Calculated properties

Al₂In₂AsSb₃ (P4̄m2) / DFT-LDA / G_VRH 27.36 GPa / Hill Young's modulus EH 70.55 GPa / C11 99.03 GPa / C12 26.91 GPa / C13 43.29 GPa
ordered Hg₀.₂₅Zn₀.₇₅Te (R3m) / r2SCAN meta-GGA (remark: doubtful) / lattice thermal conductivity κL along c at 300 K 1.260 W m⁻¹ K⁻¹
TiGeO₄ (I4̄m2), -3.6% (110) biaxial strain / r2SCAN meta-GGA / frequency of the lowest Γ-point optical mode (negative values denote imaginary frequencies) 180.4 cm-1 / relative permittivity εr (electronic contribution, averaged over directions) 4.841 / static refractive index n(0) averaged over directions 2.200
Al3BN4 (P-43m), at 6 GPa / HSE06 hybrid DFT / computed minimum direct energy gap 4.667 eV
half-Heusler RhHfSb / rSCAN / computed E_gap 1.23 eV
CdBaH₂O₂At₂ (Cm) / r2SCAN+rVV10 / electron band mass 0.31 mₑ
Ag2NiSn (P4/mmm) / HSE06 hybrid DFT (remark: doubtful: it includes the strain energy of another functional's geometry) / E_f 0.06 eV atom⁻¹
Cu₄Pd (I4/m), uniaxial strain ε = +0.75% along [001] / HSE12s / density of states within about 0.2 eV of the Fermi energy 0.235 states/eV per atom / E_strain 0.153 meV/atom / uniaxial tensile stress (negative in compression) 0.438 GPa